Q: What does LAK on r²SCAN geometries give for an O atom (bonded to 1 Ga and 2 Zn; 1.82 Å from the defect) at interstitial H (charge -1; as a hydroxyl; nearest metals Ga at 2.3 Å, Ga at 2.3 Å, Zn at 2.4 Å, Zn at 2.5 Å and In at 3.2 Å) in amorphous phase of InGaZnO4 (270 K/ps quench) (remark: such values missed their lab check; a learned potential made the glass; metals trap two of the electrons, and in HSE06 such forms are almost never as stable as charge +1; includes a lasting rearrangement of the glass)?
A: The C_Q(¹⁷O) is 4.73 MHz.